Simulation summary

a shorted capacitor of tetragonal (P4mm) PbTiO3 (001) between RuO2-ended SrRuO3(001) electrodes (17 cation planes thick, ending in PbO, cubic perovskite SrRuO3 strained to fit the film, abrupt single-domain model, with Sr in place of all the outermost cations at its top interface, polarized toward the top interface) was studied in TASK on r2SCAN+rVV10 geometries (remark: not checked against measurements; carriers spilled into the film in r2SCAN+rVV10, so barriers and fields reflect a pinned band edge, not the interface), where its out-of-plane electric field in the film (negative if it opposes the polarization) equals -5.2 MV/cm.

Within TASK on r2SCAN+rVV10 geometries, a shorted capacitor of tetragonal (P4mm) BaTiO3 (001) between SrO-ended SrRuO3(001) electrodes (17 cation planes thick, ending in TiO2, at -1% biaxial strain, cubic perovskite SrRuO3 strained to fit the film, abrupt single-domain model) (remark: not checked against measurements; sensitive to spin; a band edge is near the Fermi level in r2SCAN+rVV10, so carriers may spill into the film) is found to have an out-of-plane electric field in the film (negative if it opposes the polarization) of -3.4 MV/cm.

a shorted PbTiO3 FeCAP (P4mm phase, (001) orientation) with SrO-terminated SrIrO3(001) on both sides (thickness 17 cation planes, terminated by TiO2, SrIrO3 in the cubic perovskite structure strained to match the ferroelectric, abrupt junctions, single-domain state) was studied in TASK on r2SCAN+rVV10 geometries (remark: not checked against measurements; carriers spilled into the film in r2SCAN+rVV10, so barriers and fields reflect a pinned band edge, not the interface), where its out-of-plane electric field in the film (negative if it opposes the polarization) equals -5.2 MV/cm.

Within TASK on r2SCAN+rVV10 geometries, a ferroelectric Pca2_1 HfO2(001) film sandwiched between N-terminated TaN(111) electrodes under short-circuit conditions (8-cation-layer film, NaCl-type TaN coherently strained to it, single domain, atomically abrupt interfaces, cubic fluorite as the polarization reference) (remark: not checked against measurements; an electrode reconstructed) is found to have an out-of-plane electric field in the film (negative if it opposes the polarization) of 9.8 MV/cm.

ferroelectric t-PbTiO3(001) (P4mm) between (001)-oriented platinum plates with no voltage across them (17 cation planes thick, ending in PbO, fcc Pt strained to fit the film, abrupt single-domain model, with Ca in place of all the outermost cations at its top interface, polarized toward the top interface) was studied in TASK on r2SCAN+rVV10 geometries (remark: not checked against measurements; carriers spilled into the film in r2SCAN+rVV10, so barriers and fields reflect a pinned band edge, not the interface), where its out-of-plane electric field in the film (negative if it opposes the polarization) equals -5.1 MV/cm.

Within RPBE on r2SCAN+rVV10 geometries, a short-circuited Co(0001)/wurtzite GaN(0001)/Co(0001) capacitor (8 cation planes thick, hcp Co strained to fit the film, abrupt single-domain model) (remark: not checked against measurements; an electrode reconstructed) is found to have an out-of-plane electric field in the film (negative if it opposes the polarization) of 2.6 MV/cm.

Within PBEsol on r2SCAN+rVV10 geometries, a (001)-oriented ferroelectric KNbO3 film (P4mm) sandwiched between short-circuited cobalt-terminated CoAl(001) electrodes (thickness 17 cation planes, terminated by NbO2, CoAl in the CsCl structure strained to match the ferroelectric, abrupt junctions, single-domain state) (remark: not checked against measurements; sensitive to the k-mesh; carriers spilled into the film in r2SCAN+rVV10, so barriers and fields reflect a pinned band edge, not the interface) is found to have an out-of-plane electric field in the film (negative if it opposes the polarization) of -2.2 MV/cm.

Within RPBE on r2SCAN+rVV10 geometries, ferroelectric t-BaTiO3(001) (P4mm) between (001)-oriented chromium plates with no voltage across them (17 cation layers, TiO2-terminated, bcc Cr strained to match the film, abrupt interfaces, single domain) (remark: not checked against measurements; sensitive to spin; carriers spilled into the film in r2SCAN+rVV10, so barriers and fields reflect a pinned band edge, not the interface) is found to have an out-of-plane electric field in the film (negative if it opposes the polarization) of -1.9 MV/cm.

Within r2SCAN+rVV10, a shorted capacitor of polar (Pca21) Hf0.5Zr0.5O2 (001) between Mo(110) electrodes (8 cation planes thick, ordered alloy, bcc Mo strained to fit the film, single domain, polarization counted from cubic fluorite, with Si in place of all the outermost cations at its top interface, polarized toward the top interface) (remark: not checked against measurements; an interface reacted) is found to have an out-of-plane electric field in the film (negative if it opposes the polarization) of -3.8 MV/cm.

Within RPBE on r2SCAN+rVV10 geometries, a shorted metal-ferroelectric-metal structure of Pca2_1 Hf0.5Zr0.5O2(111) with Ru(0001) as top and bottom electrodes (6 cation planes thick, ordered alloy, hcp Ru strained to fit the film, abrupt single-domain model, polarization counted from cubic fluorite, with La in place of all the outermost cations and 1/2 O removed for each outermost cation at its top interface, polarized away from the top interface) (remark: not checked against measurements) is found to have an out-of-plane electric field in the film (negative if it opposes the polarization) of -3.3 MV/cm.

a shorted capacitor of polar (Pca21) ZrO2 (001) between Pt(111) electrodes (8 cation planes thick, fcc Pt strained to fit the film, abrupt single-domain model, polarization counted from cubic fluorite) was studied in PBEsol on r2SCAN+rVV10 geometries (remark: not checked against measurements; the electrode is strained by up to 5.3%; an electrode reconstructed), where its out-of-plane electric field in the film (negative if it opposes the polarization) equals 0.5 MV/cm.

Within PBEsol on r2SCAN+rVV10 geometries, a shorted metal-ferroelectric-metal structure of Pca2_1 Hf0.5Zr0.5O2(001) with W(110) as top and bottom electrodes (8 cation planes thick, ordered alloy, bcc W strained to fit the film, single domain, polarization counted from cubic fluorite, with Si in place of all the outermost cations at its top interface, polarized away from the top interface) (remark: not checked against measurements; an interface reacted) is found to have an out-of-plane electric field in the film (negative if it opposes the polarization) of 1.5 MV/cm.

ferroelectric t-BaTiO3(001) (P4mm) between (001)-oriented platinum plates with no voltage across them (17 cation planes thick, ending in BaO, at -3% biaxial strain, fcc Pt strained to fit the film, single domain) was studied in RPBE on r2SCAN+rVV10 geometries (remark: not checked against measurements; an interface reacted), where its out-of-plane electric field in the film (negative if it opposes the polarization) equals 0.8 MV/cm.

a shorted capacitor of wurtzite Ga0.67Sc0.33N (0001) between Al(111) electrodes (8 cation planes thick, ordered alloy with zigzag chains of the rarer cation, fcc Al strained to fit the film, single domain) was studied in LDA on r2SCAN+rVV10 geometries (remark: not checked against measurements; an electrode reconstructed; an interface reacted), where its out-of-plane electric field in the film (negative if it opposes the polarization) equals 1.1 MV/cm.

a wurtzite-phase AlN(0001) layer between two platinum (111) contacts held at the same potential (8 cation planes in the film, lattice mismatch taken up by straining the fcc platinum, sharp-interface monodomain model) was studied in RPBE on r2SCAN+rVV10 geometries (remark: not checked against measurements; an electrode reconstructed), where its out-of-plane electric field in the film (negative if it opposes the polarization) equals -0.1 MV/cm.

a ferroelectric Pca2_1 Hf0.5Zr0.5O2(001) film sandwiched between Ti-terminated TiN(111) electrodes under short-circuit conditions (6 cation layers, ordered alloy, rock-salt TiN strained to match the film, abrupt interfaces, single domain, polarization referenced to cubic fluorite) was studied in LDA on r2SCAN+rVV10 geometries (remark: not checked against measurements; the film is so thin that its interfaces distort its middle; the film became distorted at an interface), where its out-of-plane electric field in the film (negative if it opposes the polarization) equals -2.4 MV/cm.

a ferroelectric Pca2_1 ZrO2(111) film sandwiched between Mo-terminated MoN(0001) electrodes under short-circuit conditions (single-domain slab with 6 cation planes, MoN in the NiAs structure strained to fit it, atomically abrupt interfaces, polarization measured from the cubic fluorite structure) was studied in PBEsol on r2SCAN+rVV10 geometries (remark: not checked against measurements; the film became distorted at an interface), where its out-of-plane electric field in the film (negative if it opposes the polarization) equals -1.3 MV/cm.

a wurtzite-phase Al0.67Sc0.33N(0001) layer between two molybdenum (110) contacts held at the same potential (8 cation planes thick, ordered alloy with zigzag chains of the rarer cation, bcc Mo strained to fit the film, abrupt single-domain model, with 1 N added for each outermost cation at its top interface, polarized toward the top interface) was studied in RPBE on r2SCAN+rVV10 geometries (remark: not checked against measurements), where its out-of-plane electric field in the film (negative if it opposes the polarization) equals 5.0 MV/cm.

Within RPBE on r2SCAN+rVV10 geometries, ferroelectric t-PbTiO3(001) (P4mm) between (001)-oriented chromium plates with no voltage across them (17 cation layers, PbO-terminated, bcc Cr strained to match the film, abrupt interfaces, single domain) (remark: not checked against measurements; carriers spilled into the film in r2SCAN+rVV10, so barriers and fields reflect a pinned band edge, not the interface) is found to have an out-of-plane electric field in the film (negative if it opposes the polarization) of 0.5 MV/cm.

Within r2SCAN+rVV10, ferroelectric t-PbZr0.5Ti0.5O3(001) (P4mm) between (001)-oriented platinum plates with no voltage across them (17 cation planes thick, ending in PbO, ordered alloy, fcc Pt strained to fit the film, abrupt single-domain model) (remark: not checked against measurements) is found to have an out-of-plane electric field in the film (negative if it opposes the polarization) of -1.4 MV/cm.

Within PBEsol on r2SCAN+rVV10 geometries, a wurtzite AlN(0001) film sandwiched between C-terminated TaC(111) electrodes under short-circuit conditions (single-domain film of 8 cation layers, sharp interfaces, rocksalt TaC electrodes strained to the film lattice) (remark: not checked against measurements) is found to have an out-of-plane electric field in the film (negative if it opposes the polarization) of 9.0 MV/cm.

a shorted capacitor of tetragonal (P4mm) BaTiO3 (001) between Rh-ended RhAl(001) electrodes (17 cation planes thick, ending in TiO2, CsCl-type RhAl strained to fit the film, abrupt single-domain model) was studied in RPBE on r2SCAN+rVV10 geometries (remark: not checked against measurements; the electrode is strained by up to 5.7%; carriers spilled into the film in r2SCAN+rVV10, so barriers and fields reflect a pinned band edge, not the interface), where its out-of-plane electric field in the film (negative if it opposes the polarization) equals -1.4 MV/cm.

a shorted capacitor of monoclinic (P21/c) ZrO2 (001) between Ti-ended TiN(111) electrodes (8 cation planes thick, clamped to the polar phase's lattice, twofold axis a along the polar phase's long axis, rock-salt TiN strained to fit the film, abrupt single-domain model) was studied in r2SCAN+rVV10 (remark: not checked against measurements), where its out-of-plane electric field in the film (magnitude) equals 0.0 MV/cm.

a wurtzite-phase Zn0.67Mg0.33O(0001) layer between two platinum (111) contacts held at the same potential (MFM stack with abrupt interfaces, single-domain FE of 8 cation layers, lower-fraction cation in ordered zigzag chains, FCC platinum strained to the FE lattice) was studied in r2SCAN+rVV10 (remark: not checked against measurements), where its out-of-plane electric field in the film (negative if it opposes the polarization) equals 3.2 MV/cm.